Simulation summary

SiO₂ (amorphous, OH coverage 4.1 nm⁻²), reaction O-H* + WF6 → O-WF5* + HF (first ligand exchange), calculated in a cell of 1.45 square nanometers; RPBE//r2SCAN+rVV10 (remark: r2SCAN+rVV10 missed its lab check on barriers; one patch of a glass that a learned potential made); activation energy, taken as the largest minimum-to-saddle rise: 0.86 eV; energy of the transition state with respect to the infinitely separated reactants: 1.08 eV; reverse activation energy (largest rise from a minimum to a saddle point): 0.82 eV
Cl-passivated Ge(111), reaction P(SiH3)3(g) + Cl* → P(SiH3)2* + SiH3Cl(g) (exchange with a surface group; the two bonds swap partners) at a surface Ge atom, cell cross-section 1.25 nm² parallel to the surface; rev-vdW-DF2//r2SCAN+rVV10 (remark: not checked against measurements; a higher saddle may lie on the way; the saddle covers only part of the step); activation energy with respect to the adsorbed reactant: 1.77 eV; TS energy vs. separated reactants: 1.46 eV; backward barrier from the adsorbed products: 1.70 eV; energetic span of the reaction path, desorption included (largest rise from any state to a later one): 1.77 eV